First-principles data

ωB97X-D3(BJ) run on Rh(hfac)(CO)2(g) + N2H4(g) → Rh(NH2NH)(CO)2(g) + Hhfac(g), Hhfac: hexafluoroacetylacetone (enol), hfac: hexafluoroacetylacetonate finished: TS entropy at 298 K and 1 bar relative to separated reactants (singlet pathway, step 1 of 2) = -169.0 J/(mol K), zero-point vibrational energy (ZPVE) of the transition state relative to the separated reactants for singlet step 1 of 2 = 4.5 kJ mol⁻¹
ωB97X-D3(BJ) run on gas-phase ligand exchange Ni(dmap)2 + Si2H6 → NiH(dmap) + CH3N(CH3)CH2CH(CH3)OSiH2SiH3, dmap: 1-dimethylamino-2-propoxide finished: transition-state entropy at 298 K and 1 bar relative to the separated reactants, triplet path, step 2 of 2 = -172.9 J/(mol K), ZPE(TS) − ZPE(reactants), triplet path, step 2 of 2, reactants at infinite separation = 5.9 kJ mol⁻¹